Computed values

formula	space group	system	functional	remark	result
V4Cr	R-3m	(10-11) surface, 13.8 Å film	r2SCAN	-	mean distance to the closest neighbouring atom 2.430 Å; slab thickness between the outermost nuclei 12.66 Å; minimum distance between any two atoms 2.253 Å
Cd₄S₃Se(110) surface	Pmn2₁, orthorhombic	10.9 Å film	HSE06	-	mean distance to the closest neighbouring atom 2.505 Å; slab thickness between the outermost nuclei 10.59 Å; minimum distance between any two atoms 2.424 Å
InAl4PAs4	Cm	(010) surface, 4.0 Å film	HSE06	-	mean distance to the closest neighbouring atom 2.378 Å; slab thickness between the outermost nuclei 2.686 Å; minimum distance between any two atoms 2.287 Å
Mn₃Ni(100) surface	I4/mmm, tetragonal	8.7 Å film	PBEsol	doubtful	mean distance to the closest neighbouring atom 2.414 Å; slab thickness between the outermost nuclei 7.069 Å; minimum distance between any two atoms 2.381 Å
anticotunnite lithium sulphide(010) surface	-	5.6 Å film	HSE06	-	mean distance to the closest neighbouring atom 2.322 Å; slab thickness between the outermost nuclei 4.324 Å; minimum distance between any two atoms 2.288 Å
Ti₃Pt₂PdZn₂Al(010) surface	Amm2, orthorhombic	6.4 Å film	r2SCAN	-	mean distance to the closest neighbouring atom 2.592 Å; slab thickness between the outermost nuclei 4.621 Å; minimum distance between any two atoms 2.497 Å
TaRu(010) surface	Cmmm, orthorhombic	10.1 Å film	r2SCAN	-	mean distance to the closest neighbouring atom 2.653 Å; slab thickness between the outermost nuclei 9.548 Å; minimum distance between any two atoms 2.582 Å
Sc₂Sb	-	(101) thin film, about 7 Å thick, with Cu for the outermost Sc	PBEsol	-	mean distance to the closest neighbouring atom 2.599 Å; thickness excluding van der Waals radii 4.006 Å; dNN between a substituted site and the rest of the film 2.572 Å
FePt₂Au	-	(112̄0) thin film, about 8 Å thick, with Ag for the outermost Au	PBEsol	-	mean distance to the closest neighbouring atom 2.585 Å; thickness excluding van der Waals radii 7.177 Å; dNN between a substituted site and the rest of the film 2.736 Å
MgNi₅(010) surface	Cmmm, orthorhombic	10.7 Å film	r2SCAN	-	mean distance to the closest neighbouring atom 2.474 Å; slab thickness between the outermost nuclei 8.976 Å; minimum distance between any two atoms 2.429 Å
Ir4Al	I4/m	(001) surface, 9.6 Å film	r2SCAN	-	mean distance to the closest neighbouring atom 2.645 Å; slab thickness between the outermost nuclei 7.691 Å; minimum distance between any two atoms 2.622 Å
cadmium(II) oxide	-	(110) thin film, about 11 Å thick, with Hg for the outermost Cd	PBEsol	-	mean distance to the closest neighbouring atom 2.207 Å; thickness excluding van der Waals radii 8.795 Å; dNN between a substituted site and the rest of the film 2.350 Å
PbAl₂ZrO₆(112̄0) surface	P3̄m1, trigonal	6.9 Å film	HSE06	-	mean distance to the closest neighbouring atom 1.886 Å; slab thickness between the outermost nuclei 5.442 Å; minimum distance between any two atoms 1.691 Å
Au₈Al(100) surface	C2/m, monoclinic	4.4 Å film	PBEsol	-	mean distance to the closest neighbouring atom 2.772 Å; slab thickness between the outermost nuclei 2.807 Å; minimum distance between any two atoms 2.733 Å
Pt₄Cu₅Al(100) surface	P1̄, triclinic	8.4 Å film	r2SCAN	-	mean distance to the closest neighbouring atom 2.506 Å; slab thickness between the outermost nuclei 7.525 Å; minimum distance between any two atoms 2.448 Å
BeAg₂SnS₄(100) surface	I4̄2m, tetragonal	7.9 Å film	HSE06	-	mean distance to the closest neighbouring atom 2.292 Å; slab thickness between the outermost nuclei 7.631 Å; minimum distance between any two atoms 2.149 Å
ZrTiGeSi3	C2	(100) surface, 4.3 Å film	r2SCAN	-	mean distance to the closest neighbouring atom 2.484 Å; slab thickness between the outermost nuclei 2.399 Å; minimum distance between any two atoms 2.411 Å
AgCuSb	I4/mmm	(100) surface, 6.3 Å film	r2SCAN	-	mean distance to the closest neighbouring atom 2.616 Å; slab thickness between the outermost nuclei 4.464 Å; minimum distance between any two atoms 2.567 Å
RhGa₄(001) surface	P4̄2₁c, tetragonal	9.7 Å film	r2SCAN	-	mean distance to the closest neighbouring atom 2.507 Å; slab thickness between the outermost nuclei 8.657 Å; minimum distance between any two atoms 2.472 Å
CoNi	P-6m2	(11-20) surface, 3.7 Å film	PBEsol	-	mean distance to the closest neighbouring atom 2.321 Å; slab thickness between the outermost nuclei 2.322 Å; minimum distance between any two atoms 2.247 Å
Sn₆AsTe₃S₂(010) surface	C2/m, monoclinic	12.7 Å film	r2SCAN	-	mean distance to the closest neighbouring atom 2.778 Å; slab thickness between the outermost nuclei 11.39 Å; minimum distance between any two atoms 2.653 Å
Nb₂Co₃Sn	-	(101̄0) thin film, about 9 Å thick (on the ordered crystal's own axes), with Pt for the outermost Co	PBEsol	-	mean distance to the closest neighbouring atom 2.404 Å; thickness excluding van der Waals radii 7.817 Å; dNN between a substituted site and the rest of the film 2.596 Å
Sr₂IrCuO₆(100) surface	I4/m, tetragonal	8.0 Å film	r2SCAN	not the ground state	mean distance to the closest neighbouring atom 2.001 Å; slab thickness between the outermost nuclei 7.456 Å; minimum distance between any two atoms 1.796 Å
Ta₂RuN₃(101̄0) surface	P6̄2m, hexagonal	8.9 Å film	r2SCAN	-	mean distance to the closest neighbouring atom 2.016 Å; slab thickness between the outermost nuclei 8.136 Å; minimum distance between any two atoms 1.942 Å